First-principles data

## TaMn₂Al (Fm-3m, #225)
GGA-PBE results
net magnetic moment μ: 0.50 Bohr magnetons per atom